Formula & Space group & Case & Functional & Remark & Result & experimental value \\
\hline
orthorhombic Au3Zn & Cmmm, No. 65 & at the lattice parameters of Au3Ag & MS-PBEl & - & density of electronic states g(E) within roughly 0.2 eV on either side of the Fermi level 0.275 states/eV per atom & - \\
rhombohedral CaAgAl4Ge2 & R-3m, No. 166 & - & DFT-HSE06 & - & density of electronic states g(E) within roughly 0.2 eV on either side of the Fermi level 0.146 states/eV per atom & - \\
tetragonal W4Ru & I4/mmm, No. 139 & - & DFT-PBEsol & - & density of electronic states g(E) within roughly 0.2 eV on either side of the Fermi level 1.126 states/eV per atom; G_VRH 95.99 GPa; E_Hill 261.5 GPa; C11 389.5 GPa; C12 300.5 GPa; C13 262.4 GPa & - \\
Ti2Pt2NiCuAl2 & P-4m2 & -2% uniaxial strain along [001] & DFT-PBEsol & - & density of electronic states g(E) within roughly 0.2 eV on either side of the Fermi level 0.643 states/eV per atom; E_strain 0.593 meV per atom; σ (uniaxial, tension positive) -0.643 GPa & - \\
orthorhombic Mg6ZnSn & Amm2, No. 38 & - & DFT-HSE06 & doubtful: the k-mesh, or the interpolation on it, may be too coarse & density of electronic states g(E) within roughly 0.2 eV on either side of the Fermi level 0.312 states/eV per atom & - \\
tetragonal HfTiHg & P4/nmm, No. 129 & at the lattice parameters of HfTiAg & DFT-HSE06 & - & density of electronic states g(E) within roughly 0.2 eV on either side of the Fermi level 0.659 states/eV per atom & - \\
orthorhombic ZrTi2Si6 & C222, No. 21 & - & r2SCAN+rVV10 & - & density of electronic states g(E) within roughly 0.2 eV on either side of the Fermi level 0.392 states/eV per atom & - \\
trigonal Pb2GeSn & P3m1, No. 156 & (0001) biaxial strain, ε∥ = -2.4%, ε⊥ = 0 & r2SCAN+SOC & - & density of electronic states g(E) within roughly 0.2 eV on either side of the Fermi level 0.150 states/eV per atom & - \\
Heusler MnCo2Si & Fm-3m, No. 225 & under biaxial strain of -0.5% in the (001) plane & DFT (LDA) & - & density of electronic states g(E) within roughly 0.2 eV on either side of the Fermi level 0.359 states/eV per atom; Fermi velocity averaged over the Fermi surface 4.456 10⁵ m/s; spin polarisation of the electronic states near the Fermi level 69.57 %; largest on-site spin moment 2.811 μ_B & unstrained MnCo2Si (L21, Fm-3m): ordered moment = 3.6 μB (for Mn) \\
tetragonal NbWCN & I4_1md, No. 109 & - & vdW-DF2 & - & density of electronic states g(E) within roughly 0.2 eV on either side of the Fermi level 0.555 states/eV per atom & - \\
tetragonal Ge3Si2C & I-4m2, No. 119 & under biaxial strain of +1% in the (001) plane & DFT-r2SCAN & - & density of electronic states g(E) within roughly 0.2 eV on either side of the Fermi level 0.023 states/eV per atom; E_strain 2.048 meV per atom; mean in-plane stress σ∥ (positive = tensile) 1.869 GPa & - \\
V2CGe MAX phase & - & [1-100]–[11-20] shear strain: +3.38% & MS-PBEl & - & density of electronic states g(E) within roughly 0.2 eV on either side of the Fermi level 0.584 states/eV per atom & - \\
tetragonal RhNi & P4/mmm, No. 123 & - & DFT-PBEsol & - & density of electronic states g(E) within roughly 0.2 eV on either side of the Fermi level 1.649 states/eV per atom; Fermi velocity averaged over the Fermi surface 3.115 10⁵ m/s; isotropically averaged Drude plasma energy 7.287 eV; unscreened plasma energy in the basal plane 7.379 eV; bare c-axis plasma frequency ωp,c 7.098 eV; direction-averaged ρλ 4.138 10⁻¹⁶ Ω m² & - \\
BaZnGe & P63/mmc & - & optB88-vdW & - & density of electronic states g(E) within roughly 0.2 eV on either side of the Fermi level 0.280 states/eV per atom & - \\
Si5C3Ge2 & I-4m2 & -1.6% biaxial strain in the (001) plane & AM05 & - & density of electronic states g(E) within roughly 0.2 eV on either side of the Fermi level 0.196 states/eV per atom & - \\
YHfGe & P4/nmm & - & DFT-HSE06 & - & density of electronic states g(E) within roughly 0.2 eV on either side of the Fermi level 0.531 states/eV per atom; G_VRH 54.03 GPa; E_Hill 135.7 GPa; C11 157.5 GPa; C12 79.10 GPa; C13 44.34 GPa & - \\
trigonal TaTiSiC3 & P3m1, No. 156 & - & DFT-HSE06 & - & density of electronic states g(E) within roughly 0.2 eV on either side of the Fermi level 0.256 states/eV per atom; G_VRH 72.47 GPa; E_Hill 194.3 GPa; C11 355.1 GPa; C12 131.9 GPa; C13 118.7 GPa & - \\
cubic TiMn2Ga & Fm-3m, No. 225 & (001) biaxial strain, ε∥ = +2.4%, ε⊥ = 0 & r2SCAN+rVV10 & doubtful & density of electronic states g(E) within roughly 0.2 eV on either side of the Fermi level 0.707 states/eV per atom; Fermi velocity averaged over the Fermi surface 4.157 10⁵ m/s; spin polarisation of the electronic states near the Fermi level -30.75 %; largest on-site spin moment 3.370 μ_B; E_strain 9.567 meV per atom; mean in-plane stress σ∥ (positive = tensile) 4.356 GPa & - \\
rhombohedral W2GaC & R3m, No. 160 & - & WC & - & density of electronic states g(E) within roughly 0.2 eV on either side of the Fermi level 0.627 states/eV per atom; Fermi velocity averaged over the Fermi surface 4.373 10⁵ m/s & - \\
rhombohedral LiTi2C & R3m, No. 160 & - & DFT-HSE06 & - & density of electronic states g(E) within roughly 0.2 eV on either side of the Fermi level 0.703 states/eV per atom; Fermi velocity averaged over the Fermi surface 2.467 10⁵ m/s & - \\
orthorhombic GePb3C3Sn & Pmm2, No. 25 & - & rVV10 & - & density of electronic states g(E) within roughly 0.2 eV on either side of the Fermi level 0.248 states/eV per atom; G_VRH 25.90 GPa; E_Hill 68.31 GPa; Hill-averaged Poisson ratio 0.319 & - \\
tetragonal ScSbSe & P4/nmm, No. 129 & - & v2-sregTM & - & density of electronic states g(E) within roughly 0.2 eV on either side of the Fermi level 0.421 states/eV per atom & - \\
tetragonal Ti3Se2 & I4/mmm, No. 139 & at the lattice parameters of Hf3Se2 & HISS & - & density of electronic states g(E) within roughly 0.2 eV on either side of the Fermi level 0.485 states/eV per atom & - \\
rhombohedral GdYIr3Ga & R3m, No. 160 & under 12 GPa & r2SCAN+SOC & - & density of electronic states g(E) within roughly 0.2 eV on either side of the Fermi level 0.520 states/eV per atom; largest on-site spin moment 6.791 μ_B; highest atom-resolved orbital moment mL in absolute value 0.011 μ_B & - \\